Simulation summary

r²SCAN run on Y2Ga4Al3 (#64) finished: ΔE_f = -0.49 eV per atom
r²SCAN run on Ni2Bi3Te (C2/m) finished: ΔE_f = 0.00 eV per atom
r2SCAN+rVV10 run on Cs2CdNp2Se6 (#12) finished: ΔE_f = -1.42 eV per atom
r²SCAN run on EuZrSi3O9 (#188) finished: ΔE_f = -3.25 eV per atom
r²SCAN run on ScZnGaAl (#47) finished: ΔE_f = -0.48 eV per atom
r²SCAN run on Pb2HgO2(SO4) (#5) finished: ΔE_f = -1.28 eV per atom
r2SCAN+rVV10 run on C4H14CdCl4N2 (#14) finished: ΔE_f = -0.54 eV per atom
r²SCAN run on Mn4Al13Si4 (#216) finished: ΔE_f = -0.14 eV per atom
r²SCAN run on Sr2NiPdGa4 (Amm2) finished: ΔE_f = -0.58 eV per atom
r²SCAN run on Cs2RaAm2O7 (#139) finished: ΔE_f = -2.52 eV per atom
r²SCAN run on La2PtAu3Zn4 (#115) finished: ΔE_f = -0.66 eV per atom
r²SCAN run on RbOCN (Ima2) finished: ΔE_f = -1.08 eV per atom
r²SCAN run on CrPt12Sn3 (P4/mmm) finished: ΔE_f = -0.36 eV per atom
r²SCAN run on Ir2AuGa2 (#127) finished: ΔE_f = -0.27 eV per atom
r2SCAN+rVV10 run on C7H7Cl2CuN7 (#2) finished: ΔE_f = 0.06 eV per atom
r²SCAN run on K3Cu2MgCl9 (P-3m1) finished: ΔE_f = -1.60 eV per atom